Computed values

TaPd3, (10-10) film, about 14 Å thick ({10-10} on the underlying hexagonal axes), with Au for the outermost Pd; r2SCAN meta-GGA; N(E) within ~0.2 eV of EF 0.597 states/eV per atom
NbPtSi (Pnma), (110) surface, 9.8 Å film; EV93; N(E) within ~0.2 eV of EF 0.707 states/eV per atom